First-principles data

Crystal  Space group  System  Theory  Shortest bromine-nickel distance [Å]  Shortest bromine-aluminum distance [Å]  d(Br–V_Al) with the vacancy at the nearest ideal Al site [Å]  Bromine hopping distance [Å]
NiAl  Pm-3m  Br migration by the interstitial mechanism, at the highest saddle for diffusion in three dimensions, Br next to 2 Ni and 3 Al, host Al displaced off the lattice sites  r²SCAN  2.15  2.19  1.34  1.30